At the N12 level, substitutional Ca on the Ti site in ramsdellite TiO2 (25% Ca substitution) shows a total magnetization of the cell of 2 μB and a maximum atom-resolved spin moment of 0.942 μB.